First-principles data

We ran BSE on r2SCAN on NOF3 (R3m) (element: N) and found that its depth of the N K edge's first peak under the conduction band by the Bethe-Salpeter equation is 6.8 eV and its linear dichroism of the N K edge is 26.06 Mb.
When ZnGaNOF6 (Pnma) (element: N) is calculated with BSE on r2SCAN, the depth of the N K edge's first peak under the conduction band by the Bethe-Salpeter equation is 8.2 eV and the linear dichroism of the N K edge is 25.05 Mb.
We ran BSE on r2SCAN on (NO)(BF4) (P212121) (element: N) and found that its depth of the N K edge's first peak under the conduction band by the Bethe-Salpeter equation is 8.8 eV and its linear dichroism of the N K edge is 22.64 Mb.